Calculated properties

Within r2SCAN+rVV10, zirconium silicon telluride (P4/nmm) is found to have a modulus of rigidity of 43 GPa and a Young's modulus of 102 GPa. potassium tellurite (P-3) was studied in r2SCAN, without spin-orbit coupling, averaged at 300 K, over all directions, where its mean hole effective mass mh* equals 3.24 m_e. Within Boltzmann equation in the hybrid HSE06, with Te's mass set to 79, Mg6TeS5 (C2/m) (temperature: 300, mass of: Te, mass: 79.0) is found to have a direction-averaged lattice thermal conductivity κ_lat at 300 K from the HSE06 phonon BTE with one element's atomic mass altered of 2.44 W/m·K, a κL along the highest-κL direction with one element's mass modified (BTE, HSE06, 300 K) of 2.68 W/m·K, a lowest directional κL at 300 K from the HSE06 phonon Boltzmann transport equation with one element's mass modified of 2.07 W/m·K, a HSE06 BTE anisotropy factor of κ_lat (max/min over directions) at T = 300 K with the mass of one atomic species changed of 1.30, an average κL without isotope scattering at 300 K (HSE06 BTE, one element's mass modified) of 2.46 W/m·K and a mean relative phonon linewidth at 300 K (BTE, HSE06, one element's mass changed) of 4.26 %. Within r2SCAN+rVV10, a SrZnSe2(113) slab (P-4m2) (remark: perhaps lowered by a distortion) is found to have a surface energy γ of 0.26 J/m2. ScRh6P4 (P-6) was studied in r2SCAN+rVV10, where its ρ equals 8.56 g cm⁻³, its E_compound − E_competing phases equals 38 meV atom⁻¹, its crystal binding energy relative to isolated atoms equals 5.81 eV per atom and its D(EF) equals 0.41 per eV per atom. Within r2SCAN+rVV10, Cu2MgSiSe3S (Pmn21) (non-spin-polarized) is found to have a ρ of 4.47 g cm⁻³ and a crystal binding energy relative to isolated atoms of 3.94 eV per atom. Within r2SCAN+rVV10, the (101) surface of ErBiCl6 (Amm2) is found to have a surface energy γ of 0.26 J/m2. TaTe5 (Cmcm) was studied in optB86b-vdW, where its V/N equals 30.7 Å3/atom. Within r2SCAN meta-GGA, double perovskite Ba2LuIrO6 is found to have a calculated energy band gap of 0.00 eV. Within r2SCAN meta-GGA, the (111) surface of La2GaP (Cmcm) is found to have a WF of 3.01 eV. Within r2SCAN+rVV10, a CaBi2O5(011) slab (Pbca) (remark: may be polar) is found to have a surface energy γ of 0.98 J/m2. Within HSE06 hybrid DFT, SrThV2O8 (I-4m2) is found to have a formation enthalpy of -3.09 eV per atom. Within G0W0@r2SCAN (with r2SCAN's spin-orbit coupling added), AuSiP (R3m) is found to have a calculated Eg^dir (G0W0+SOC) of 1.47 eV and a smallest vertical gap minus band gap by single-shot GW including spin-orbit effects of 0.10 eV. Within r2SCAN0, potassium hexafluorohafnate (P-3m1) is found to have a calculated direct gap Eg^dir of 10.84 eV, a ρ of 4.40 g cm⁻³ and an E_compound − E_competing phases of 33 meV atom⁻¹. In experiments on K2HfF6 (C2/c), the density is 4.76 g/cm³. Within r2SCAN+rVV10, a GdZnSi3(100) slab (Cmmm) (remark: perhaps lowered by a distortion) is found to have a surface energy γ of 0.81 J/m2. an In2V2O7(210) slab (Fd-3m) was studied in r2SCAN meta-GGA (remark: perhaps lowered by a distortion), where its surface energy γ equals 0.84 J/m2. ThCr2Si2-type LaCo2P2 was studied in r2SCAN meta-GGA, where its ρ equals 6.65 g cm⁻³, its E_compound − E_competing phases equals -8 meV atom⁻¹, its crystal binding energy relative to isolated atoms equals 5.03 eV per atom and its D(EF) equals 0.58 per eV per atom. Within r2SCAN+U, at 0 K, by one route, Bi2FeGaO6 (P1) is found to have a Ps of 152.7 μC cm⁻². Cs3AgSe2 (R-3c) was studied in r2SCAN+rVV10, where its formation enthalpy equals -1.07 eV per atom. Sr7Bi23O40 (C2/m) was studied in r2SCAN+rVV10, with independent particles, where its extinction coefficient k of the film at 365 nm equals 0.46 and its film n at 365 nm equals 2.61. Within r2SCAN+rVV10, tristrontium aluminate (I4/mmm) is found to have a formation enthalpy of -3.24 eV per atom. Experimentally, Sr3Al2O6 (Pa-3) has a formation enthalpy of -3544.7 kJ/mol, or -3.3398 eV/atom (298 K). MgSc2Te4 (Fd-3m) (temperature: 300, mass of: Te, mass: 38.0) was studied in Boltzmann equation in PET-MAD, on a structure that the potential relaxed and DFT didn't, with Te's mass set to 38, where its wave-like tunneling fraction of κL at 300 K from the Boltzmann transport equation with a machine learning potential and one element's atomic mass altered equals 4.03 %, its four-phonon scattering fraction for heat-carrying phonons at 300 K (BTE, MLIP, one element's mass changed) equals 7.2 %, its phonon mean free path at 50% cumulative lattice thermal conductivity at 300 K (BTE, machine-learning potential, one element's mass changed) equals 93.8 nm, its κ_lat(300 K) along the a axis from the BTE with MLIP force constants and mass substitution on one element equals 6.06 W/m·K, its lattice thermal conductivity along the b axis at 300 K from the Boltzmann transport equation using a machine-learning potential with the atomic mass of one element changed equals 6.06 W/m·K and its lattice thermal conductivity along the c axis at 300 K (BTE, machine-learning potential) with the atomic mass of one element changed equals 6.06 W/m·K. Within r2SCAN meta-GGA, Y2Ni2Hg (Immm) is found to have a modulus of rigidity of 31 GPa and a Young's modulus of 85 GPa. a SmNi2Sb2(100) slab (P4/nmm) (non-spin-polarized) was studied in r2SCAN+rVV10, where its surface energy γ equals 1.04 J/m2.